Simulation summary

tetragonal Nd₂MoO₆ (I4₁/acd)
functional: r2SCAN shifted to the HSE06 gap
refractive index at 589 nm (across c): 2.13
refractive index at 589 nm (along c): 2.21

TiTaPt₂ (Cmmm)
functional: r2SCAN meta-GGA
energy of formation: -0.83 eV per atom

Dy₆IrO₁₂ (R3̄)
functional: r2SCAN shifted to the HSE06 gap
remark: 4f levels left out
calculated onset above band gap: 0.12 eV
onset of direct absorption at 10 per μm: 2.31 eV
direct absorption at 589 nm: 0.00 per μm
efficiency of an ideal solar cell 0.5 μm thick by direct absorption: 17.7 %

Pd2CuSn (Pmma)
functional: r2SCAN meta-GGA
mean Bader charge (Pd): -0.39 e
mean Bader charge (Cu): 0.10 e
mean Bader charge (Sn): 0.69 e

Ag₆Zn₃F₁₄ (P3)
functional: r2SCAN meta-GGA
energy above hull: 74 meV/atom
cohesive energy: 3.17 eV/atom
density: 6.01 g/cm³

MnNi₉Zn₂ (P4/mmm)
functional: r2SCAN meta-GGA
permittivity at 633 nm (ε1): -11
permittivity at 633 nm (ε2): 22

C₆H₆IKO₄S (P2₁/c)
functional: r2SCAN+rVV10
electron mass (along c): 3.3 m_e
electron mass (along b): 5.2 m_e

MgNbMn₄ (F4̄3m)
functional: r2SCAN meta-GGA
nearest neighbours (Mn–Mn): 2.48 Å
nearest neighbours (Mg–Mn): 2.92 Å
nearest neighbours (Nb–Mn): 2.92 Å

La₂PH₂I (P3̄m1)
functional: r2SCAN meta-GGA
electron mass (in the ab plane): 0.74 m_e
electron mass (along c): 0.34 m_e

Nb₄WMo₃ (P4/mmm)
functional: r2SCAN meta-GGA
electrons per atom (filled shells, Nb 4d): 4.2
band centre from the Fermi level (filled shells, Nb 4d): -2.11 eV
electrons per atom (filled shells, W 5d): 4.9
band centre from the Fermi level (filled shells, W 5d): -2.07 eV
electrons per atom (filled shells, Mo 4d): 5.3
band centre from the Fermi level (filled shells, Mo 4d): -1.98 eV

Hf₂AlGe (P2₁/m)
functional: r2SCAN meta-GGA
bulk modulus: 133 GPa

TaMo₁₀ (C2/m)
functional: r2SCAN meta-GGA
resistivity times mean free path along worst axis: 9.15 ×10⁻¹⁶ Ω m²

La5Ni2In (I4/mcm)
functional: r2SCAN meta-GGA
mean Bader charge (La): 0.95 e
mean Bader charge (Ni): -1.48 e
mean Bader charge (In): -1.79 e

ScNiRhCu (Pmmm)
functional: r2SCAN meta-GGA
plasma frequency: 4.28 eV
rms Fermi velocity: 4.09 ×10⁵ m/s
resistivity times mean free path: 11.6 ×10⁻¹⁶ Ω m²
lowest plasma frequency: 3.79 eV
highest plasma frequency: 4.72 eV
resistivity times mean free path along best axis: 9.81 ×10⁻¹⁶ Ω m²

NbCoIr₂ (Amm2)
functional: r2SCAN meta-GGA
states at the Fermi level: 0.41 per eV per atom

LaScRuGe₂ (I4̄m2)
functional: r2SCAN meta-GGA
states at the Fermi level per eV per atom of its element (La 5d): 0.76
states at the Fermi level per eV per atom of its element (La 4f): 0.063
states at the Fermi level per eV per atom of its element (Sc 3d): 0.35
states at the Fermi level per eV per atom of its element (Ru 4d): 0.92
states at the Fermi level per eV per atom of its element (Ge 4s): 0.031
states at the Fermi level per eV per atom of its element (Ge 4p): 0.24